Computed values

Within ωB97M-V//r2SCAN+rVV10, the Br2/α-Al2O3(0001) adsorption system, fluorinated surface with 15.3 bridging fluorine atoms/nm² (not dissociated, surface concentration 0.73E14 cm-2) (remark: not checked against measurements) is found to have an adsorption energy E_ads (negative = exothermic) of -0.23 eV.
Within ωB97M-V//r2SCAN+rVV10, dried amorphous SiO2 with strained, exposed Si sites, 1.4 free OH/nm² and adsorbed BCl3 (not dissociated, surface concentration 0.69E14 cm-2) (remark: the same calculation in r2SCAN+rVV10 missed its lab check; one small patch, and a learned potential made the glass; the surface is metastable, as it has a lower form; at best metastable, as a reacted form is lower in r2SCAN+rVV10) is found to have an adsorption energy E_ads (negative = exothermic) of -0.63 eV.
Within rev-vdW-DF2, BF3 adsorbed on TiN(111), with a full layer of O in the places of the next N (coverage 1.08 per nm², intact) (remark: not checked against measurements; an idealized termination) is found to have an adsorption energy E_ads (negative = exothermic) of -0.25 eV.
tricarbonyl(1,3-cyclohexadiene)ruthenium adsorbed on Si(100)-(2×1), with one OH and one H on each dimer, and every OH on the same side of the row (not dissociated, surface concentration 0.85E14 cm-2) was studied in HSE06-D3//r2SCAN+rVV10 (remark: not checked against measurements), where its adsorption energy E_ads (negative = exothermic) equals -0.70 eV.
Within optB88-vdW//rev-vdW-DF2, the CH3CCH/Ru(0001) adsorption system (remark: the same calculation in rev-vdW-DF2 missed its lab check) is found to have an E_ads (negative if bound) of -2.91 eV and a formation energy with CH4(g) and H2(g) as reference states of 1.86 eV.
Within optB88-vdW//rev-vdW-DF2, SiH3N(CH3)2(ads) on Si-terminated t-MoSi2(112) with preadsorbed Si (16.9 nm⁻²) (surface cell area 1.24 nm²) (remark: the same calculation in rev-vdW-DF2 missed its lab check on clean surfaces; the surface itself rearranges; the layer has a lower arrangement that the search missed) is found to have an E_ads (negative if bound) of -1.33 eV and a change in adsorption energy relative to the clean surface (positive = weaker binding) of -0.03 eV.
SiI2 adsorbed on the Si-terminated Mo5Si3(110) surface was studied in optB88-vdW//rev-vdW-DF2 (remark: the same calculation in rev-vdW-DF2 missed its lab check), where its E_ads (negative if bound) equals -2.81 eV and its formation energy w.r.t. HI(g) + SiH4(g) + H2(g) equals -2.94 eV.
SiMe4 adsorbed on β-Si3N4(0001) with 6.0 F and 6.0 NH per nm² (not dissociated, surface concentration 0.67E14 cm-2) was studied in HSE06-D3//r2SCAN+rVV10 (remark: not checked against measurements), where its adsorption energy E_ads (negative = exothermic) equals -0.42 eV.
CH3CH2CH2CH3 adsorbed on the Si-terminated Mo3Si(110) surface was studied in r2SCAN+rVV10//rev-vdW-DF2 (remark: the same calculation in rev-vdW-DF2 missed its lab check), where its E_ads (negative if bound) equals -0.44 eV and its formation energy with CH4(g) and H2(g) as reference states equals 1.78 eV.
TaF5 adsorbed on bare Rh(111) (coverage 1.01 per nm², intact) was studied in r2SCAN+rVV10 (remark: this method missed its lab check; counts from the monomer, though the vapour can be largely dimers), where its adsorption energy E_ads (negative = exothermic) equals -1.17 eV.
AlBr2Cl adsorbed on the Al-terminated Al3Ti(110) surface was studied in optB88-vdW//rev-vdW-DF2 (remark: the same calculation in rev-vdW-DF2 missed its lab check), where its E_ads (negative if bound) equals -2.14 eV and its energy of formation from Al(s), HBr(g), HCl(g) and H2(g) equals -5.41 eV.
Within r2SCAN+rVV10, CF4 adsorbed on the fluorinated wurtzite ZnO(10-10) surface with a surface F density of 11.9 nm⁻² (not dissociated, surface concentration 0.75E14 cm-2) (remark: not checked against measurements; the surface is metastable, as it has a lower form) is found to have an adsorption energy E_ads (negative = exothermic) of -0.33 eV.
Within RPA@PBEsol//r2SCAN+rVV10, AlMe2Cl adsorbed on bare monoclinic HfO2(-111) (not dissociated, surface concentration 0.76E14 cm-2) (remark: not checked against measurements; counts from the monomer, though the vapour can be largely dimers) is found to have an adsorption energy E_ads (negative = exothermic) of -2.68 eV.
the H2O/Mo(110) adsorption system was studied in r2SCAN+rVV10//rev-vdW-DF2 (remark: the same calculation in rev-vdW-DF2 missed its lab check), where its E_ads (negative if bound) equals -0.79 eV.
Within RPA@PBEsol//r2SCAN+rVV10, Me2AlCl on bare GaN(10-10) (not dissociated, surface concentration 1.01E14 cm-2) (remark: not checked against measurements; counts from the monomer, though the vapour can be largely dimers; at best metastable, as a reacted form is lower in r2SCAN+rVV10) is found to have an adsorption energy E_ads (negative = exothermic) of -2.67 eV.
SiMe4 adsorbed on a free monolayer of MoS2, with one top S in 16 missing (coverage 0.72 per nm², intact) was studied in HSE06-D3//r2SCAN+rVV10 (remark: not checked against measurements), where its adsorption energy E_ads (negative = exothermic) equals -0.61 eV.
Si0.5Ge0.5(100)-(2×1) with Cl-capped dimers (one Cl per dimer atom) and adsorbed PH3 (not dissociated, surface concentration 0.82E14 cm-2) was studied in RPBE-D3//r2SCAN+rVV10 (remark: not checked against measurements; one random arrangement of the alloy), where its adsorption energy E_ads (negative = exothermic) equals -0.15 eV.
CO on C/Ir(111) at an C precoverage of 3.9 atoms/nm² (surface cell area 1.03 nm²) was studied in optB88-vdW//rev-vdW-DF2 (remark: the same calculation in rev-vdW-DF2 missed its lab check on clean surfaces; the search may have missed a lower arrangement of the layer), where its E_ads (negative if bound) equals -1.99 eV and its change in adsorption energy relative to the clean surface (positive = weaker binding) equals 0.14 eV.
SiMe2(NMe2)2 adsorbed on bare Cu(111) (not dissociated, surface concentration 1.14E14 cm-2) was studied in vdW-DF2 (remark: the same calculation in r2SCAN+rVV10 missed its lab check), where its adsorption energy E_ads (negative = exothermic) equals -0.56 eV.
Hf(NMe2)4 adsorbed on bare In0.5Ga0.5As(110) (coverage 0.51 per nm², intact) was studied in r2SCAN+rVV10 (remark: this method missed its lab check; the alloy is an ordered stand-in), where its adsorption energy E_ads (negative = exothermic) equals -2.04 eV.
atomic Cl on the H-terminated Ge(110) surface, with every outermost Ge atom capped by one H (at an adsorbate coverage of 0.74 per square nanometre) was studied in r2SCAN+rVV10 (remark: not checked against measurements; a bond of the surface opens), where its adsorption energy E_ads (negative = exothermic) equals -1.67 eV and its adsorption energy referenced to half a gas-phase Cl2 molecule equals -0.36 eV.
C2H4 on Al-terminated gamma-TiAl(110) was studied in RPBE//rev-vdW-DF2 (remark: the same calculation in rev-vdW-DF2 missed its lab check), where its E_ads (negative if bound) equals 0.53 eV and its formation energy with CH4(g) and H2(g) as reference states equals 2.95 eV.
Within RPBE-D3//r2SCAN+rVV10, pyridine adsorbed on hydroxylated monoclinic ZrO2(-111), with 4.5 bridging OH per nm² (not dissociated, surface concentration 0.75E14 cm-2) (remark: not checked against measurements) is found to have an adsorption energy E_ads (negative = exothermic) of -1.03 eV.
CH3OH adsorbed on Ru/Si-terminated CsCl-type RuSi(110) was studied in r2SCAN+rVV10//rev-vdW-DF2 (remark: the same calculation in rev-vdW-DF2 missed its lab check), where its E_ads (negative if bound) equals -0.71 eV and its formation energy w.r.t. CH4(g) + H2O(g) + H2(g) equals 0.57 eV.